Calculated properties

When the reaction RuCl4* + AlH3* → AlH3Cl* + RuCl3* on Al-terminated RuAl(100) is calculated with r2SCAN+rVV10//rev-vdW-DF2 (remark: this method puts whole depositions too far uphill; a bond is so stretched that an adsorbate may be little more than its pieces), the reaction energy with each species adsorbed separately is -0.51 eV. We ran DFT-r2SCAN on an O atom (bonded to 2 In, 1 Ga and 1 Zn; to 1 In, 1 Ga and 1 Zn without the defect; 2.89 Å from the defect) at an O vacancy holding two H (charge 0; as two H on metals; the missing O was bonded to 1 In, 1 Ga and 1 Zn; nearest metals Zn at 2.1 Å, In at 2.1 Å, Zn at 2.7 Å, Ga at 3.0 Å and Ga at 3.1 Å) in a-InGaZnO4 (cooling rate 3 K/ps) (remark: not checked against measurements; a learned potential made the glass; with the core hole its sign may differ) and found that its initial-state O 1s binding energy relative to the average for oxygen in the defect-free film is 0.46 eV and its O 1s binding energy shift in the initial-state approximation, relative to the same atom without the defect is 0.42 eV.